First-principles data

Task: estimate the r2SCAN meta-GGA result for pyrochlore Lu2Ge2O7 [Fd-3m].
Answer: formation energy -2.88 eV/atom

Task: estimate the PET-OMat-S (machine-learned potential) result for CoPt2Al4 [P2/m].
Answer: formation energy -0.80 eV/atom

Q: What does PET-OMat-S (machine-learned potential) give for CdPb4S5 [I4]?
A: The formation energy is -0.53 eV/atom.

Q: What does r2SCAN meta-GGA give for Sn4Au3Ag3Sb4 [P-1]?
A: The formation energy is 0.01 eV/atom.